ordered Cd₀.₅Zn₀.₅S(110) slab (I4̄2d) | r2SCAN+rVV10 | surface energy σ: 0.63 J m⁻²
AgCuInGaSe4 (I-4) | r2SCAN+rVV10 | theoretical VBM–CBM gap: 0.33 eV